DFT results

| Crystal | Space group | Functional | Cell volume per atom [Å³ per atom] |
|---|---|---|---|
| Cd3N | No. 187 | r2SCAN | 17.9 |
| GeSi3 | No. 148 | Tersoff (force field) | 19.0 |
| Zr2Pd4ZnAl | No. 164 | r2SCAN | 17.0 |
| HfZrAuAg | P4mm | PBEsol | 19.1 |